Calculated properties

N on O's site with added F near the interface of amorphous HfO2 on amorphous In2O3, 2.3 Å into the amorphous In2O3 from interface 1
functional: TASK
remark: one site in one model; one charge is only metastable; the glass itself may hold the carrier; includes a wider rearrangement of the stack; its depth differs with its charge; the same calculation in HSE06 missed its lab check
(+5/+4) charge transition level above the a-In2O3 VBM: -0.18 eV